First-principles data

Q: What does DFT (LDA) give for a neutral H interstitial in NbMoS4 in P-6m2 (24-atom cell, from the pure elements) (remark: doubtful: it includes the strain energy of another functional's geometry)?
A: The energy of formation is -0.79 eV.

Q: What does DFT (r2SCAN) give for neutral antisite tellurium on the selenium sublattice in a sheet of ScSbSeTe2 (35-atom supercell, referenced to the pure elements)?
A: The energy of formation is 0.19 eV.

Task: estimate the PET-OMAD-S (machine-learned potential) result for a neutral molybdenum-site vacancy in Chevrel-phase BaMo6S8 (30-atom supercell, referenced to the pure elements).
Answer: energy of formation 2.99 eV

Q: What does SCAN give for a neutral oxygen-site vacancy (site 4 of 4) in Sn2GeSiO8 in Cmm2 (24-atom supercell, referenced to the pure elements) (remark: doubtful: it includes the strain energy of another functional's geometry)?
A: The energy of formation is 4.29 eV.